{"formula": "CaPtIrO6", "sg": "P-31c", "xc": "r2SCAN", "mean phonon frequency (Ca) [cm-1]": 197, "mean phonon frequency (Pt) [cm-1]": 192, "mean phonon frequency (Ir) [cm-1]": 198, "mean phonon frequency (O) [cm-1]": 467}